DFT results

According to TASK, ZrMoS$_{4}$ (space group Pm) (+3% (001) biaxial strain) has a density of states N(E) averaged over approximately E$_{F}$ ± 0.2 eV of 0.522 states/eV per atom.
According to r2SCAN+SOC, CsRbCa$_{2}$Sb$_{2}$ (space group P4mm) (remark: doubtful) has an average electron effective mass of 0.65 m_e.
At the DFT (r2SCAN) level, La3YAs4 (space group Cmmm) (remark: without LO-TO splitting) shows a highest-frequency Γ mode without LO–TO splitting of 184 cm^-1.
According to vdW-DF-cx, K$_{2}$Li$_{2}$SeS (space group Imma) has a KLiSe–KLiS mixing energy (P4/nmm endmembers as reference) of 4.905 meV per atom.
At the DFT (r2SCAN) level, Ti$_{4}$ZrMo$_{3}$C$_{4}$ (space group R3m) shows a cell volume per atom of 13.3 Å³ per atom.
According to vdW-DF2, HgNi (space group Pm$\bar{3}$m) (remark: without LO-TO splitting) has a highest-frequency Γ mode without LO–TO splitting of 126 cm^-1.
At the hybrid DFT (HSE06) level, TaNb$_{3}$As$_{4}$P$_{4}$ (space group P1) shows a cell volume per atom of 16.9 Å³ per atom.
At the PET-OMAD-S (machine-learned potential) level, Mg$_{2}$SnGeAs$_{4}$ (space group I$\bar{4}$) shows a ΔE$_{f}$ of -0.25 eV atom⁻¹.
At the r2SCAN0 level, InGa$_{5}$Sb$_{6}$ (space group R3) ((0001)-plane biaxial strain: +2%, cell clamped out of plane) shows a calculated band-gap energy of 1.07 eV.
At the GFN1-xTB (tight binding) level, ZrS$_{3}$ (space group P2$_{1}$/m) (+1.5% uniaxial strain parallel to [100]) (remark: doubtful: it relaxed to a cell whose proportions differ from the given one's by over 8%) shows a cell volume per atom of 19.1 Å³ per atom.
According to DFT (r2SCAN), CdBr$_{3}$ (space group C2) (remark: doubtful: it relaxed to a cell whose proportions differ from the given one's by over 8%) has a static relative permittivity of 6.7.
According to DFT (r2SCAN), CoPtGeSi (space group Pmc2$_{1}$) has an intrinsic resistivity at 300 K of 25.6 μΩ cm.
At the DFT-PBEsol level, In$_{4}$Al$_{2}$AsSb$_{5}$ (space group P3m1) shows a lowest zone-center optical phonon frequency (negative if imaginary) of 24.01 cm^-1.
According to PET-OMAD-S (machine-learned potential), KYIn$_{2}$I$_{2}$Cl$_{4}$ (space group P1) has a ΔE$_{f}$ of -1.48 eV atom⁻¹.
At the optB88-vdW level, AlTaGe (space group P4/nmm) shows a calculated band-gap energy of 0.00 eV.
According to hybrid DFT (HSE06), CdInAsS (space group R3m) has a calculated minimum direct band gap of 0.882 eV.
At the PET-OMat-S (machine-learned potential) level, MnP-type NiSi (+1.5% (001) biaxial strain) shows an E$_{strain}$ of 3.894 meV per atom and a half-trace of the in-plane stress tensor (compression negative) of 3.333 GPa.
At the DFT (r2SCAN) level, CdRhNiIn (space group F$\bar{4}$3m) shows a cell volume per atom of 15.7 Å³ per atom.
According to optPBE-vdW, HPbSI (space group C2/m) has a ΔE$_{f}$ of -0.60 eV atom⁻¹.
At the r2SCAN+rVV10 level, Zr$_{2}$PdN (space group R3m) (in the unit cell of Ti$_{2}$PdN) shows a calculated band-gap energy of 0.00 eV.
According to DFT (r2SCAN), Mg$_{2}$TaO$_{3}$ (space group C2/m) has a ρ of 7.728 g/cm³, an avg. NN distance r$_{NN}$ of 2.069 angstrom, a lattice parameter a of 5.213 angstrom, a length of lattice vector b of 9.550 angstrom, a c-axis lattice parameter of 2.869 angstrom and an angle β between the conventional lattice vectors a and c of 123.4 deg.
At the DFT (r2SCAN) level, InGa$_{2}$BP$_{4}$ (space group R3m) (+0.5% (0001) biaxial strain) shows an out-of-plane strain ε$_{⊥}$ for the (0001) orientation of -0.211 %.
According to hybrid DFT (HSE06), Hf$_{3}$Pt$_{2}$Au (space group P4/mmm) has a calculated band-gap energy of 0.00 eV.
According to DFT-PBEsol, Zn$_{3}$InAl (space group P6$_{3}$mc) (remark: without LO-TO splitting) has a highest-frequency Γ mode without LO–TO splitting of 267 cm^-1.
At the SevenNet-l3i5 (machine-learned potential) level, Sc2InAlGa2N6 (space group No. 6) shows a polycrystalline transverse sound velocity of 3.449 km s⁻¹ and a Debye characteristic temperature from elastic data of 517.8 K.
According to DFT-PBEsol, Mg2La2Ag3AuGa2 (space group C2) (remark: without LO-TO splitting) has a highest-frequency Γ mode without LO–TO splitting of 248 cm^-1.
At the PET-MAD-S 1.6 (machine-learned potential) level, BeSe (space group P4$_{2}$/mnm) (+2% uniaxial strain parallel to [001]) shows an E$_{strain}$ of 3.077 meV per atom and an axial stress under uniaxial loading (tensile positive) of 2.649 GPa.
At the DFT (r2SCAN) level, CsLaIn2I6 (space group R3) (+1.6% biaxial strain in the (0001) plane) shows a cell volume per atom of 52.0 Å³ per atom.
At the DFT (r2SCAN) level, CuBiW$_{2}$O$_{8}$ (space group P1) (-0.5% (001) biaxial strain) shows a lowest zone-center optical phonon frequency (negative if imaginary) of 39.31 cm^-1, a mean electronic dielectric constant ε$_{∞}$ of 6.041 and a static refractive index n(0) averaged over directions of 2.458.
According to SevenNet-0 (machine-learned potential), Sc2RuIr (space group P4/mmm) has a ΔE$_{f}$ of -0.86 eV atom⁻¹.
According to r2SCAN+D3(BJ)-ATM, Lu$_{2}$Al$_{2}$GaN$_{5}$ (space group R$\bar{3}$m) has a calculated band-gap energy of 1.47 eV.
According to PET-OMAD-S (machine-learned potential), MgCd2S2Te (space group Imm2) has a cell volume per atom of 27.0 Å³ per atom.